Simulation summary

Task: estimate the r²SCAN ΔSCF on r²SCAN+rVV10 geometries result for an N atom (bonded to 2 C and Hf, and to Ta of the surface; N-C 1.47 to 1.48 Å, N-Hf 2.13 Å, N-surface Ta 2.37 Å) of intact adsorbed Hf(NEtMe)4 on bare cubic TaN(100), distorted (coverage 0.65 per nm²) (remark: its lab check passed, but had no case like this; the thin slab distorts; the surface is metastable, as it has a lower form; the slab is probably too thin, so it may be 0.4 eV off).
Answer: initial-state contribution to the N 1s core-level shift relative to the substrate peak 0.21 eV